β-gallia [C2/m], pair made of a Ti atom occupying a Ga lattice site and a C atom occupying an O lattice site, charge -1, on the O site with 4 Ga at 1.87 to 2.07 Å and the Ga site with 6 O at 1.94 to 2.07 Å, atom: Ga with 5 O at 1.94 to 2.35 Å and 1 C at 1.95 Å, 2.0 Å from the defect by PBEsol ΔSCF on r2SCAN geometries (remark: such values missed their lab check, which had only other elements) -> Ga 2p core-level shift relative to the same site in the perfect crystal -0.91 eV, Ga 2p binding energy minus its site-averaged value in the defect-free lattice -0.97 eV